DFT results

- α-cristobalite SiO₂(101) with a single-silanol density of 4.9 nm⁻², band of the symmetric C-H stretch of CH3 bonded to N (6 modes per cell) at the reacting site after the step O-H* + HfCp(NMe2)3 → O-Hf(NMe2)3* + CpH, computational cell 1.6 nm² in area: r²SCAN+rVV10 (remark: such values missed their lab check in r2SCAN+rVV10; the product may have lower forms) harmonic wavenumber of the band's lowest mode 2921 cm-1, harmonic wavenumber of the band's highest mode 2961 cm-1